Calculated properties

transition-state theory on rev-vdW-DF2//r²SCAN+rVV10 predicts that the reaction HfCp(NMe2)3 → C11H22HfN3* + H* (by C-H scission; HfCp(NMe2)3 = (cyclopentadienyl)tris(dimethylamido)hafnium) at a full inhibitor layer of 2,2,6,6-tetramethyl-3,5-heptanedione (enol) (bound by Hthd → C11H19O2* + ½ H2; 1.3 per nm²) on clean W(110) (cell footprint 1.48 nm², gas pressure set to 10 Pa) (remark: not checked against measurements; a product has no bond to the surface, and might desorb; with estimated vibrations) has a log10 kr (reverse reaction, kr in s⁻¹) at 250 °C of 9.4.
transition-state theory on rev-vdW-DF2//r²SCAN+rVV10 predicts that the reaction HfI4 → HfI3* + I* on bare cubic TaN(100), distorted (cell footprint 1.54 nm², gas pressure set to 10 Pa) (remark: this method missed its lab check on sticking probabilities; its electronic state is in doubt; the ideal slab's distortion is peculiar to this cell; the product is barely a minimum) has a log10 kr (reverse reaction, kr in s⁻¹) at 250 °C of 12.0.
transition-state theory on optB88-vdW//r²SCAN+rVV10 gives the reaction O-H* + MoOCl4 → O-MoOCl3* + HCl at a full inhibitor layer of bis(dimethylamino)dimethylsilane (bound by SiMe2(NMe2)2 + H* → SiC4H12N* + C2H7N; 2.1 per nm²), less one molecule per cell, on amorphous SiO2 film surface with an areal OH density of 4.1/nm² (cell footprint 1.45 nm², gas pressure set to 10 Pa) (remark: not checked against measurements; one patch of a glass that a learned potential made; the reference layer relaxed to a lower form; the slab has a lower form; with estimated vibrations) a log10 kr (reverse reaction, kr in s⁻¹) at 400 °C of 8.5, an Ea for desorption of the gaseous product (Arrhenius, 400 °C) of 0.34 eV, a log10 of the rate coefficient for desorption of the gaseous product in s⁻¹ at 400 °C of 13.1 and a base-10 logarithm of the reactive sticking coefficient, 400 °C of -4.6.
transition-state theory on rev-vdW-DF2//r²SCAN+rVV10 predicts that the reaction [CH2O3S]H* + RuO4 → [CH2O3S]ORuO2(OH)* at a full inhibitor layer of methanesulfonic acid (bound by MeSO3H → CH3SO3* + ½ H2; 5.7 per nm²) on clean Ru(0001) (cell footprint 1.57 nm², gas pressure set to 10 Pa) (remark: not checked against measurements; each molecule is taken to wait as the bound ion; with estimated vibrations) has a log10 kr (reverse reaction, kr in s⁻¹) at 250 °C of -1.7 and a base-10 logarithm of the reactive sticking coefficient, 250 °C of -4.3.
transition-state theory on r²SCAN+rVV10 gives the reaction RuCp2 → C10H9Ru* + H* (by C-H scission, with the H going to the surface's N; RuCp2 = bis(cyclopentadienyl)ruthenium) at a full inhibitor layer of ethanol (bound by EtOH → C2H5O* + ½ H2; 6.7 per nm²), less one molecule per cell, on bare TiN(100) (1.78 nm² cell, gas at 10 Pa) (remark: not checked against measurements; a lower path may exist; with estimated vibrations) a log10 kr (reverse reaction, kr in s⁻¹) at 250 °C of 11.3.
transition-state theory on HSE06-D3(BJ)//r²SCAN+rVV10 predicts that the reaction O-H* + MoCl5 → O-MoCl4* + HCl at a full inhibitor layer of acetylacetone (enol) (bound by Hacac + OH* → C5H7O2* + H2O; 3.6 per nm²) on amorphous Al2O3 film surface with an areal OH density of 7.2/nm² (cell footprint 1.11 nm², gas pressure set to 10 Pa) (remark: not checked against measurements; a surface atom is drawn up, over an unknown barrier; an unconfirmed saddle; one patch of a glass that a learned potential made; the slab has a lower form; with estimated vibrations) has a log10 kr (reverse reaction, kr in s⁻¹) at 400 °C of 0.2 and a base-10 logarithm of the reactive sticking coefficient, 400 °C of -15.0.
transition-state theory on r²SCAN+rVV10 gives the reaction MoO2Cl2 → MoO2Cl2* (between the inhibitors) at a full inhibitor layer of butanal (bound by butanal → C4H7O* + ½ H2; 5.9 per nm²) on bare Mo(110) (1.54 nm² cell, gas at 10 Pa) (remark: not checked against measurements; from a constrained structure, not a true saddle; other bonds change too; the top may be a constrained point on the way into the layer; with estimated vibrations) a log10 kr (reverse reaction, kr in s⁻¹) at 400 °C of -6.3.
transition-state theory on r²SCAN+rVV10 predicts that the reaction O-H* + Hf(OtBu)4 → O-Hf(OtBu)3* + tBuOH (Hf(OtBu)4 = tetrakis(tert-butoxo)hafnium) at a full inhibitor layer of aniline (bound by aniline + OH* → C6H6N* + H2O; 4.2 per nm²), less one molecule per cell, on amorphous HfO2 film surface with an areal OH density of 6.7/nm² (cell footprint 1.19 nm², gas pressure set to 10 Pa) (remark: not checked against measurements; a surface atom is drawn up, over an unknown barrier; an unconfirmed saddle; one patch of a glass that a learned potential made; with estimated vibrations) has a log10 kr (reverse reaction, kr in s⁻¹) at 250 °C of 12.6 and a base-10 logarithm of the reactive sticking coefficient, 250 °C of -14.3.